At the DFT (PBE) level, rock-salt AlSb in No. 225 shows an electronic DOS in a window of about ±0.2 eV centered on the Fermi energy of 0.588 states/eV per atom and an avg. Fermi velocity vF of 8.795 10⁵ m/s. At the DFT (LDA) level, Sb2AlNP2 in P3m1 shows an electronic DOS in a window of about ±0.2 eV centered on the Fermi energy of 0.281 states/eV per atom. According to DFT (PBEsol), Co₂Ta in No. 227 (+1% (111) biaxial strain, out-of-plane dimension fixed) has a net magnetic moment μ of 0.23 Bohr magnetons per atom. At the DFT (PBEsol) level, Hf₄C₃N in No. 221 shows a calculated density of 13.19 g/cm3, a mean nearest-neighbor separation of 2.291 angstrom, a lattice parameter along the a axis of 4.582 angstrom and an average Hf-site bond length (6 nearest neighbors) of 2.291 angstrom. According to hybrid DFT (HSE06), HfCoLa₂O₆ in No. 225 (remark: not the ground state) has a largest single-site spin moment (m_max) of 2.655 μ_B. At the DFT (PBE) level, Cu₈O₃S in No. 111 shows a theoretical smallest direct gap of 0.657 eV. According to DFT (PBE), ScMnCo in Amm2 (+2% biaxial strain in the (100) plane, other dimensions held) (remark: doubtful) has a theoretical band-gap energy of 0.00 eV. At the DFT (PBEsol) level, ordered Zr₀.₅Ti₀.₅Si₀.₅Ge₀.₅ in No. 6 shows a lattice parameter along the a axis of 2.964 angstrom, a b lattice parameter of 3.769 angstrom, a unit-cell edge length c of 5.983 angstrom, a calculated density of 6.056 g/cm3, a mean nearest-neighbor separation of 2.641 angstrom and an angle between the a and c axes of the conventional cell of 100.4 deg. According to SevenNet-l3i5 (machine-learned potential), Pd2Ni2GeSi in P-6 has a frequency of the lowest Γ-point optical mode (negative values denote imaginary frequencies) of 39.50 cm⁻¹. According to HSEsol, Mo2STe3 in P-3m1 (remark: doubtful: the smearing may have much effect on the result) has a theoretical smallest direct gap of 0.190 eV. At the DFT (r2SCAN) level, Al₃Cu₂Ir in No. 42 (external pressure of 1.5 GPa) shows a longest Cu bond length in the first coordination shell of 2.730 angstrom and a change in cell volume of -0.945 %. According to DFT (r2SCAN), BiGaCu₂Se₄ in No. 82 has a theoretical band-gap energy of 0.92 eV.